| Formula | Space group | System | Functional | Result |
|---|---|---|---|---|
| BiAgPb | #186 | - | DFT-PBEsol | ΔHf 0.05 eV atom⁻¹ |
| Fe5W3 | #123 | under 4.5 GPa | WC | magnetization M 1.14 Bohr magnetons per atom |